Calculated properties

We ran r²SCAN+rVV10 with HSE06 band edges on cubic RhSi(100) on tetragonal Sr4As2O(001) (remark: this method failed a lab check: a barrier's change between two metals on one substrate) and found that its electron barrier height is 0.823 eV and its hole barrier height is 0.925 eV.
We ran r²SCAN+rVV10 on a tetragonal In(110)/cubic Nb3Sn(100) junction and found that its interfacial work of separation is 2.53 J/m², its shortest interatomic distance across the interface is 2.84 Å and its work function difference (In minus Nb3Sn) is 0.406 eV.
We ran r²SCAN+rVV10 with HSE06 band edges on rhombohedral CaSnO3(01-12) on top of cubic CaF2(110) and found that its valence band step from CaF2 to CaSnO3 is 2.65 eV and its conduction band step from CaF2 to CaSnO3 is -2.04 eV.
When CdSe/Cd0.625Mg0.375Se0.875Te0.125 on Zn0.125Cd0.875Se(001) is calculated with HSE06 + spin-orbit coupling, the conduction band step from CdSe to Cd0.625Mg0.375Se0.875Te0.125 is 0.465 eV, the valence band step from Cd0.625Mg0.375Se0.875Te0.125 to CdSe is -0.0158 eV, the calculated bandgap of CdSe is 1.37 eV and the calculated bandgap of Cd0.625Mg0.375Se0.875Te0.125 is 1.82 eV.
When P63/mmc Zr2InN(0001) on P4/nmm CuMnAs(100) is calculated with r²SCAN+rVV10, the interfacial work of separation is 3.41 J/m², the shortest interatomic distance across the interface is 2.64 Å and the work function difference (Zr2InN minus CuMnAs) is 0.283 eV.
We ran r²SCAN+rVV10 with HSE06 band edges on orthorhombic PdS2(001) on top of hexagonal WSe2(0001) and found that its valence band step from WSe2 to PdS2 is -0.242 eV and its conduction band step from WSe2 to PdS2 is -0.752 eV.
When hexagonal MoP(10-10) on orthorhombic Ag3PS4(010) is calculated with r²SCAN+rVV10 with HSE06 band edges (remark: this method failed a lab check: a barrier's change between two metals on one substrate), the electron barrier height is 1.07 eV and the hole barrier height is 1.23 eV.
When hexagonal CuAlO2(11-20) on top of rhombohedral RbTbSe2(10-14) is calculated with r²SCAN+rVV10 with HSE06 band edges (remark: 4f levels left out), the valence band step from RbTbSe2 to CuAlO2 is -0.456 eV and the conduction band step from RbTbSe2 to CuAlO2 is 0.508 eV.
When a rhombohedral KLaO2(0001)/tetragonal MgF2(100) junction, lattice match 3 is calculated with r²SCAN+rVV10, the interfacial work of separation is 0.122 J/m², the shortest interatomic distance across the interface is 2.79 Å and the interfacial dipole energy is -0.585 eV.
We ran r²SCAN on a V3Si contact on In2AsP(001) and found that its energy per unit interface area is 0.862 J/m².
We ran r²SCAN on Er6Al2Ge7 (C2/m) and found that its bulk modulus B is 88 GPa.
We ran r²SCAN+rVV10 on Pm-3m RuAl(111) on Fm-3m BaF2(111) and found that its shortest interatomic distance across the interface is 2.13 Å and its interfacial dipole energy is 1.91 eV.
We ran r²SCAN+rVV10 on a monoclinic Ta2Se3(10-1)/trigonal Pr2O2Se(0001) junction and found that its shortest interatomic distance across the interface is 1.93 Å and its interfacial dipole energy is 1.53 eV.
We ran r²SCAN+rVV10 on a trigonal TiTe2(0001)/tetragonal CuAlS2(101) junction (remark: this method failed a lab check: work of separation) and found that its interfacial work of separation is 0.273 J/m².
We ran r²SCAN+rVV10 on a tetragonal AlInAs2(001) [zincblende (100)]/tetragonal BiOF(001) junction and found that its interfacial work of separation is 0.457 J/m², its shortest interatomic distance across the interface is 2.36 Å and its interfacial dipole energy is 0.765 eV.
We ran r²SCAN+rVV10 with HSE06 band edges on Fm-3m Co(111) on F-43m CdSe(110), fit 2 (remark: this method failed a lab check: a barrier's change between two metals on one substrate) and found that its electron barrier height is -0.347 eV and its hole barrier height is 1.74 eV.
We ran r²SCAN+rVV10 with HSE06 band edges on Al3Sc(111) bonded to matlockite-type LaOBr(001) and found that its electron barrier height is 1.42 eV.
When tetragonal AlInP2(001) [zincblende (100)] on top of tetragonal PrOBr(001) is calculated with r²SCAN+rVV10 with HSE06 band edges (remark: 4f levels left out), the valence band step from PrOBr to AlInP2 is 2.45 eV and the conduction band step from PrOBr to AlInP2 is -0.738 eV.
When Y on SiGe(110) is calculated with r²SCAN with HSE06 band edges, the electron barrier height is 0.508 eV and the hole barrier height is 0.527 eV.
We ran r²SCAN on Lu2Ni5B4 (C2/m) and found that its relative mass increase Δm/m_0 for the first Cu uptake step is 5.1 %.
We ran r²SCAN+rVV10 on a cubic ThN(110)/orthorhombic BaAu2P4(001) junction (remark: this method failed a lab check: work of separation) and found that its interfacial work of separation is 2.38 J/m².
When a monoclinic MgGeO3(110)/cubic SrO(100) junction is calculated with r²SCAN+rVV10, the interfacial work of separation is 0.707 J/m², the shortest interatomic distance across the interface is 2.03 Å and the interfacial dipole energy is 1.76 eV.
We ran a dielectric-dependent hybrid + spin-orbit coupling on the KNbO3/YSc0.5Lu0.5O3 heterojunction on LaScO3(001) and found that its calculated bandgap of KNbO3 is 2.79 eV and its calculated bandgap of YSc0.5Lu0.5O3 is 6.63 eV.
When a cubic Ca(110)/tetragonal Zr9S2(110) junction is calculated with r²SCAN+rVV10, the interfacial work of separation is 1.76 J/m², the shortest interatomic distance across the interface is 3.16 Å and the work function difference (Ca minus Zr9S2) is -0.625 eV.
We ran r²SCAN+rVV10 on Ca2PI (R-3m) and found that its calculated density is 3.38 g/cm³, its energy relative to the most stable decomposition products is -67 meV atom⁻¹ and its atomisation energy per atom is 4.00 eV atom⁻¹.
When P21/c Ba2Bi2O5(100) on P-3m1 SnS2(0001) is calculated with r²SCAN+rVV10 with HSE06 band edges, the valence band step from SnS2 to Ba2Bi2O5 is 1.53 eV and the conduction band step from SnS2 to Ba2Bi2O5 is 1.98 eV.
We ran r²SCAN+rVV10 on a trigonal Se(10-10)/tetragonal CuInS2(110) junction, lattice match 2 and found that its interfacial work of separation is 0.309 J/m², its shortest interatomic distance across the interface is 2.38 Å and its interfacial dipole energy is -0.102 eV.
When tetragonal Mg2NF(001) on top of cubic SrTiO3(100) is calculated with r²SCAN+rVV10 with HSE06 band edges, the valence band step from SrTiO3 to Mg2NF is 1.86 eV and the conduction band step from SrTiO3 to Mg2NF is 2.19 eV.
When ScAlCO (R-3m) is calculated with G0W0 from r²SCAN, the calculated minimum direct band gap (G0W0+SOC) is 2.85 eV and the calculated difference between the direct and fundamental band gaps (G0W0+SOC) is 1.31 eV.
We ran r²SCAN+rVV10 on P4/mbm V3B2(201) on I-42d CuBSe2(101), fit 2 (remark: this method failed a lab check: work of separation) and found that its interfacial work of separation is 2.21 J/m².
When a hexagonal Sm(0001)/cubic GeTe(111) junction is calculated with r²SCAN+rVV10, the shortest interatomic distance across the interface is 2.94 Å and the interfacial dipole energy is -0.910 eV.
We ran r²SCAN+rVV10 with HSE06 band edges on hexagonal WSe2(0001) on top of rhombohedral Ba3V2O8(0001) and found that its valence band step from Ba3V2O8 to WSe2 is 0.701 eV and its conduction band step from Ba3V2O8 to WSe2 is -3.23 eV.